When orthorhombic TiMo$_3$B$_4$ [Amm2] is calculated with r2SCAN meta-GGA, the G-modulus is 208 GPa, the Young's modulus is 507 GPa, the Poisson's ratio ν is 0.22, the crystallographic density D$_x$ is 7.67 g/cm³, the modulus of hydrostatic compression is 300 GPa and the universal elastic anisotropy (A$_U$) is 0.09.

We ran r2SCAN+U on orthorhombic La$_2$CoO$_5$ [Pnma] and found that its formation energy is -2.71 eV atom⁻¹.

We ran r2SCAN meta-GGA on Ca2Cu4AuAs3 [P-4m2] and found that its V$_{zz}$ at the Ca nucleus is 0.85 ×10²¹ V/m², its asymmetry parameter of the electric field gradient at Ca is 0.87, its Ca NQCC (absolute value) is 0.835 MHz and its maximum calcium nuclear quadrupole resonance (NQR) frequency is 0.164 MHz.

When CaMgBi2 [I4/mmm] is calculated with r2SCAN+rVV10, the ρλ product along the least favorable axis is 291 ×10⁻¹⁶ Ω m².